DFT results

| Compound | Theory | log10(k1/s⁻¹), forward step, T = 200 °C | log10(k1/s⁻¹), forward step, T = 300 °C | log10(k1/s⁻¹), forward step, T = 400 °C | log10 kb (s⁻¹ per site, unit coverages) at 300 °C |
|---|---|---|---|---|---|
| splitting of CH₂OH* into co-products CH₂* and OH* on the (101̄1) face of ruthenium | harmonic transition-state theory on RPBE//rev-vdW-DF2 | 7.5 | 8.4 | 9.1 | -1.8 |